Calculations on a S-for-O substitution (S_O) in tetragonal scheelite BiVO4 (#88) (3.12% S) with DFT (PBEsol) yield a calculated maximum gap around the Fermi energy of 1.635 eV and a calculated electronic gap between occupied and empty levels of 1.635 eV.

Calculations on a Ni-for-Ru substitution (Ni_Ru) in MgLaRu2Ge2 (#99) (1 in 8) with DFT (r2SCAN) yield a lattice constant a of 4.256 Å, a unit cell dimension c of 6.545 Å, a mean distance between the dopant and its 4 nearest neighbours of 2.464 Å and a ΔV/V (per-atom volumes) of -1.005 %.

With SevenNet-l3i5 (machine-learned potential), we obtain for LaV6Sn6 (#191) a softest optical mode frequency at q = 0 (negative if unstable) of 63.57 cm⁻¹.

Calculations on a vanadium-for-Mn substitution in MnFeIr2Co2Ga2 (#115) (1 in 4) with DFT (PBEsol) yield a substitution energy E_sub of -0.5 eV.